Simulation summary

PET-OMAD-S (machine-learned potential) run on ordered Zr1.5Ti1.5CN2 (Pmm2), -1.2% uniaxial strain along [010] finished: strain energy = 2.498 meV atom⁻¹, tension-positive uniaxial stress = -6.271 GPa
PBEsol+D3 run on KTlCdSnS4 (I222) finished: volume = 24 Å³/atom
PBEsol run on K2ZrTiO6 (Cm), -0.8% uniaxial strain along [100] finished: m_e* = 1.41 m₀
r²SCAN run on ordered Hf0.5Ti0.5Si2 (F222), +2.4% biaxial strain in the (001) plane finished: first-shell Si bond distance (max.) = 3.328 angstrom, perpendicular strain ε_⊥ along the (001) normal = -0.812 %
TASK run on Ga2STe2 (Imm2), -0.75% biaxial strain in the (100) plane finished: computed bandgap = 2.4 eV
PBEsol+D3 run on ordered Ca3Sn0.5Si0.5O (P4/mmm), +1.2% biaxial strain in the (110) plane finished: volume = 21 Å³/atom
PBEsol run on La4NiPt3Sn2 intermetallic (Cm), +2% biaxial strain in the (010) plane, other dimensions held finished: density of electronic states g(E) within roughly 0.2 eV on either side of the Fermi level = 0.696 states/eV per atom, strain energy = 11.21 meV atom⁻¹, direction-averaged in-plane stress σ_ip (positive for tension) = 3.606 GPa
HSE06 run on lutetium rhodium boride (Lu2Rh5B4) (Fmmm) finished: volume = 13 Å³/atom